DFT results

Ru3NiAl6 (Amm2), neutral Ru vacancy (next to 9 Al, 1 Ni and 4 Ru), 30-atom cell, from the pure elements / LDA (remark: doubtful: it includes the strain energy of another functional's geometry) / E_f 2.1 eV
CoPt5(010) (Cmmm), 11.6-Å-thick slab / HSE06 / near-Fermi-level density of states (DOS, window half-width ≈ 0.2 eV) 0.612 states/eV per atom / spin polarization near the Fermi level 1.85 % / largest local magnetic moment (spin contribution) 2.561 μ_B